Calculated properties

* Ni2SnAs (Pmmn): DFT-r2SCAN spectral width of the hyperbolic regime 0.00 eV, mean interband ε″ (800–2500 nm) 26
* La₈CoNiRh₂ (Cmmm): DFT-r2SCAN Ni quadrupolar coupling constant C_Q (absolute value) 25.4 MHz, highest Ni NQR frequency 13.4 MHz, electric field gradient (EFG) V_zz at rhodium nuclei -10.4 ×10²¹ V/m², asymmetry parameter η of the Rh EFG tensor 0.37
* SrLa₂Ge₆ (P6/mmm): DFT-r2SCAN 4p orbital population per Ge atom (occupied states) 2.8, centre of gravity of the occupied Ge 4p states with respect to the Fermi energy -3.26 eV
* 2H-VSe2 (P63/mmc): r2SCAN+rVV10 electric field gradient (EFG) V_zz at vanadium nuclei -5.52 ×10²¹ V/m², asymmetry parameter η of the V EFG tensor 0.00, V quadrupolar coupling constant C_Q (absolute value) 6.94 MHz, highest V NQR frequency 1.49 MHz, electric field gradient (EFG) V_zz at selenium nuclei -9.75 ×10²¹ V/m², asymmetry parameter η of the Se EFG tensor 0.00
* Ti3FePd2Al3 (P-62m): DFT-r2SCAN D(E_F) 0.46 per eV per atom
* Ba4MgZn3 (P4/mmm): DFT-r2SCAN resistivity–mean free path product along the worst axis 18.4 ×10⁻¹⁶ Ω m²
* La₃AgIn₂ (P-3m1): DFT-r2SCAN magnetization M 0.13 Bohr magnetons per atom
* Fe₄InSb₁₂ (Im-3): DFT-r2SCAN bulk elastic modulus 73 GPa
* YCoAl (Pnma): DFT-r2SCAN Drude plasma energy ħΩ_p 1.88 eV, √⟨v_F²⟩ 2.48 ×10⁵ m/s, λ × ρ_0 37.9 ×10⁻¹⁶ Ω m², minimum plasma frequency 1.37 eV, ω_p,max 2.40 eV, product of resistivity and electron mean free path along the most favourable axis 23.1 ×10⁻¹⁶ Ω m²
* KYSiSe₄ (P2₁): r2SCAN+rVV10 DOS effective mass m_d* of the conduction band 2.2 m₀, N_C (300 K) 8.2e+19 cm^-3, energy separation to the next conduction band 0.33 eV, hole effective mass m_h* 1.1 m₀, m_h* (DOS) 2.7 m₀, 300 K effective density of valence-band states N_V 1.1e+20 cm^-3
* SrTiPt₂Al (I-4m2): DFT-r2SCAN Drude plasma energy ħΩ_p 2.99 eV, √⟨v_F²⟩ 2.62 ×10⁵ m/s, λ × ρ_0 15.8 ×10⁻¹⁶ Ω m², minimum plasma frequency 2.08 eV, ω_p,max 3.36 eV, product of resistivity and electron mean free path along the most favourable axis 12.6 ×10⁻¹⁶ Ω m²
* ordered Cs₀.₈Rb₀.₂Cl (Immm): r2SCAN+rVV10 avg. Bader vol. (Cs) 39.7 Å^3, avg. Bader vol. (Rb) 30.0 Å^3, avg. Bader vol. (Cl) 39.7 Å^3